band alignment in G0W0 (on r²SCAN's bands) gives BiScO4(101) surface [No. 13] (remark: about 1.3 eV more on a face of like energy) a G₀W₀ limiting barrier height for carriers from silicon of -0.69 eV and a CBO vs Si (G0W0, most stable face) of -0.69 eV.